Computed values

wurtzite GaN (space group No. 186), As(N)–Mn(Ga) complex, charge 0, spin 2, about C3v symmetry, nucleus: Ga with 3 N at 1.93 to 1.94 Å and 1 As at 2.30 Å, 3.86 Å from the atom with the most spin, mean of 3 alike; PBEsol on HSE06 geometries; ⁶⁹Ga quadrupole coupling constant 8.17 MHz; net spin within the atom's Voronoi cell 0.009 electrons
monoclinic Ga2O3, point defect Be(Ga), charge +1, spin 1, on the Ga site with 4 O at a mean 1.84 Å, about C1 symmetry, nucleus: Ga with 4 O at 1.83 to 1.87 Å, 5.13 Å from the atom with the most spin; PBEsol on HSE06 geometries (remark: a lower, rearranged state exists); ⁶⁹Ga quadrupole coupling constant 19.5 MHz; net spin within the atom's Voronoi cell -0.002 electrons